{"formula": "In5As3Se3", "sg": "Pmm2", "case": "p-type conduction", "xc": "r2SCAN + spin-orbit coupling", "remark": "The undoped crystal's own electrons and holes change the coefficient by 10 μV/K or more up to 10¹⁹ per cm³ at 600 K and up to 10¹⁹ at 900 K, and the second set's often at heavier doping and lower temperature too. Those values, of which some even have their sign reversed, hang on the gap, and on giving electrons and holes the same relaxation time. r2SCAN usually makes a gap too narrow. HSE06 gives these bands a gap of 0.85 eV", "highest power factor over relaxation time (300 K) [×10¹⁰ W/(m K² s)]": 5.7, "highest power factor over relaxation time (600 K) [×10¹⁰ W/(m K² s)]": 11, "highest power factor over relaxation time (900 K) [×10¹⁰ W/(m K² s)]": 17}